Formula	Space group	System	Method	Remark	Result
TeAsI	P21/m	point defect V_Te⁰, 24-atom cell, from the pure elements	HSE06+D3(BJ)	doubtful: it includes the strain energy of another functional's geometry	E_f 1.57 eV
Rb2ReCl6 (111)	Fm-3m	5.7 Å film	HSE06 hybrid DFT	not the ground state	γ_surf 0.06 J/m2
Ti2Ir5Rh	I4/mmm	-	DFT (PBEsol)	-	formation enthalpy -0.71 eV/atom
Ir7Ga	Fm-3m	point defect C_i⁰, 32-atom cell	DFT (PBEsol)	-	near-Fermi-level density of states (DOS, window half-width ≈ 0.4 eV) 0.802 states/eV per atom
VPd2Cu	-	film with its surfaces parallel to the (110) planes, about 8 Å thick, with Ni for the outermost Cu	r2SCAN meta-GGA	doubtful	vacuum work function 4.46 eV
ZrPS (100)	P4/nmm	7.1 Å film	r2SCAN meta-GGA	-	avg. NN distance rNN 2.572 Å; extent of the slab's atomic coordinates along the surface normal 5.752 Å; min. internuclear distance 2.429 Å
Bi3S4	R-3m	P substituting for S (3-fold site), 1 in 16	optB86b-vdW	-	near-Fermi-level density of states (DOS, window half-width ≈ 0.4 eV) 0.303 states/eV per atom
Mg2Rh3Ge2 (10-11)	R-3m	10.9 Å film	r2SCAN meta-GGA	-	γ_surf 1.63 J/m2
Na3Ba3As2Bi	-	film with its surfaces parallel to the (10-10) planes, about 7 Å thick (on the ordered crystal's own axes)	HSE06 hybrid DFT	-	electron affinity (EA) 1.83 eV
Co3AuSb12	R-3	point defect V_Sb⁰ (next to 1 Au, 1 Co and 2 Sb), 32-atom cell, from the pure elements	DFT (PBEsol)	-	E_f 1.77 eV
Ti9FeAu17	I4mm	-	HSE06 hybrid DFT	-	near-Fermi-level density of states (DOS, window half-width ≈ 0.4 eV) 0.290 states/eV per atom
PtNiSi2	P21/m	-	OFR2	-	formation enthalpy -0.59 eV/atom
CaY8	I4/mmm	point defect V_Y⁰ (next to 2 Ca and 10 Y), 27-atom cell, Y-rich	r2SCAN+D3(BJ)	-	E_f 1.62 eV
Fe5O8	C2/m	(110) surface, 9.5 Å film	DFT (PBEsol)	-	near-Fermi-level density of states (DOS, window half-width ≈ 0.2 eV) 0.631 states/eV per atom; degree of spin polarisation around EF -85.78 %; maximum atom-resolved spin moment 3.558 μ_B
Ga2AlAsP2	C2221	-	DFT (PBEsol)	-	harmonic mean of the directional hole effective masses 0.215 mₑ; G_Hill 47.39 GPa; VRH Young's modulus 118.8 GPa; ω_max(Γ) of the simulation cell 431.7 cm^-1; mixing enthalpy with respect to I-4m2 Ga2AlP3 and I-4m2 Ga2AlAs3 7.239 meV per atom; Poisson's ratio νH in the Hill approximation 0.253
Hf2Nb3C2N3 (100)	C2/m	9.2 Å film	r2SCAN meta-GGA	-	γ_surf 3.68 J/m2